First-principles data

formula & space group & theory & result & lab value \\
\hline
K$_{8}$MnGa$_{4}$Al$_{3}$O$_{16}$(OH)$_{4}$ & P1 & r2SCAN & density 3.07 g/cm³; energy above competing phases 30 meV/atom; cohesive energy 4.50 eV/atom & - \\
TiMo$_{3}$Sn$_{2}$ & P3m1 & r2SCAN & density 7.35 g/cm³; energy above competing phases 69 meV/atom; cohesive energy 4.74 eV/atom; states at Fermi level 0.44 per eV per atom & - \\
Ba3SrCa4Si4 & Pm & r2SCAN & density 3.30 g/cm³; energy above competing phases 4 meV/atom; cohesive energy 3.44 eV/atom & - \\
SnMoN & P321 & r²SCAN+rVV10 & density 6.53 g/cm³; energy above competing phases 133 meV/atom; cohesive energy 5.03 eV/atom; states at Fermi level 0.24 per eV per atom & - \\
Co4Ni5 & I4/mmm & r2SCAN & density 9.23 g/cm³; energy above competing phases 25 meV/atom; cohesive energy 4.68 eV/atom; states at Fermi level 1.11 per eV per atom & - \\
β-cristobalite aluminum phosphate & F$\bar{4}$3m & r2SCAN & density 1.93 g/cm³; energy above competing phases 26 meV/atom; cohesive energy 5.89 eV/atom & AlPO4 (berlinite, P3121): density 2.62 g/cm³ (298 K) \\
TiTa$_{2}$AgZnSn$_{2}$Ge & P4bm & r2SCAN & density 9.85 g/cm³; energy above competing phases 124 meV/atom; cohesive energy 4.56 eV/atom; states at Fermi level 0.36 per eV per atom & - \\
Au$_{2}$TaF$_{3}$ & Pm & r2SCAN & density 10.25 g/cm³; energy above competing phases 68 meV/atom; cohesive energy 4.94 eV/atom; states at Fermi level 0.16 per eV per atom & - \\
YIn3O6 & Pmc21 & r2SCAN & density 6.90 g/cm³; energy above competing phases 65 meV/atom; cohesive energy 5.13 eV/atom & - \\
arsenic monosulfide & C2/m & r²SCAN+rVV10 & density 3.65 g/cm³; cohesive energy 3.17 eV/atom & AsS (pararealgar, P21/c): density 3.5 g/cm³ (from X-ray cell) \\
BaCu$_{3}$O$_{4}$ & P4/mmm & r2SCAN & density 5.44 g/cm³; energy above competing phases 27 meV/atom; cohesive energy 4.43 eV/atom & - \\
Sc$_{2}$Zr$_{2}$Ta$_{7}$C$_{9}$ & R$\bar{3}$m & r2SCAN & density 10.90 g/cm³; energy above competing phases 10 meV/atom; cohesive energy 8.00 eV/atom; states at Fermi level 0.21 per eV per atom & - \\
Mn$_{2}$Pd$_{2}$ZnGa & P4/mmm & r2SCAN & density 8.78 g/cm³; energy above competing phases 47 meV/atom; cohesive energy 3.58 eV/atom; states at Fermi level 0.41 per eV per atom & - \\
NaAgSiF$_{6}$ & P321 & r2SCAN & density 3.64 g/cm³; energy above competing phases 24 meV/atom; cohesive energy 4.43 eV/atom & - \\
Sc3Co3SnGe2 & P-62m & r2SCAN & density 6.46 g/cm³; energy above competing phases 50 meV/atom; cohesive energy 4.71 eV/atom; states at Fermi level 0.31 per eV per atom & - \\
MnRhO$_{2}$(SeO$_{3}$) & P1 & r²SCAN+U+rVV10 & density 5.65 g/cm³; energy above competing phases 72 meV/atom; states at Fermi level 0.18 per eV per atom & - \\
RbN & P$\bar{6}$2m & r2SCAN & density 3.50 g/cm³; energy above competing phases 120 meV/atom; cohesive energy 2.79 eV/atom & - \\
CuTi2S4 & Pm & r2SCAN & density 3.78 g/cm³; cohesive energy 4.87 eV/atom; states at Fermi level 0.516 per eV per atom & - \\
bismuth phosphate & P2$_{1}$3 & r2SCAN & density 6.38 g/cm³; energy above competing phases 22 meV/atom; cohesive energy 4.90 eV/atom & BiPO4 (P21/m): density 6.323 g/cm³ \\
W$_{2}$Si & Fddd & r2SCAN & density 15.21 g/cm³; cohesive energy 7.03 eV/atom; states at Fermi level 0.392 per eV per atom & - \\
Be$_{6}$Al$_{2}$O$_{9}$ & P$\bar{3}$1m & r2SCAN & density 3.28 g/cm³; energy above competing phases 61 meV/atom; cohesive energy 6.29 eV/atom & - \\
V$_{2}$WO$_{7}$ & P$\bar{1}$ & r²SCAN+U+rVV10 & density 6.29 g/cm³; energy above competing phases 20 meV/atom & V2WO7 (monoclinic, C2): density 5.41 g/cm³ (directly measured, not X-ray) \\
YCuO$_{3}$ & R$\bar{3}$c & r²SCAN+U & density 6.24 g/cm³ & - \\
SmAsS & Pnma & r2SCAN & density 6.49 g/cm³; energy above competing phases -88 meV/atom; states at Fermi level 0.01 per eV per atom & - \\
Be$_{6}$BO$_{6}$N & R3m & r2SCAN & density 3.10 g/cm³; cohesive energy 6.32 eV/atom & - \\
Fe$_{7}$(BF$_{4}$)$_{2}$F$_{19}$ & R$\bar{3}$ & r²SCAN+U & density 3.39 g/cm³; energy above competing phases 148 meV/atom & - \\
MnZn$_{2}$As$_{2}$ & Ibam & r2SCAN & density 5.45 g/cm³; energy above competing phases 51 meV/atom; cohesive energy 2.62 eV/atom & - \\
Cd$_{7}$Fe$_{23}$O$_{40}$ & P1 & r²SCAN+U & density 5.55 g/cm³; energy above competing phases 23 meV/atom & - \\
Y$_{3}$NiO$_{6}$ & Pbam & r²SCAN+U & density 5.13 g/cm³; energy above competing phases 99 meV/atom & - \\
HoMnPS & P63mc & r²SCAN+rVV10 & density 5.43 g/cm³; energy above competing phases 69 meV/atom & - \\
CuSnOF$_{7}$ & P1 & r²SCAN+rVV10 & density 4.54 g/cm³; cohesive energy 3.67 eV/atom; states at Fermi level 0.357 per eV per atom & - \\
HgFeO$_{3}$ & R$\bar{3}$c & r2SCAN & density 9.26 g/cm³; energy above competing phases 113 meV/atom; cohesive energy 3.63 eV/atom; states at Fermi level 0.06 per eV per atom & - \\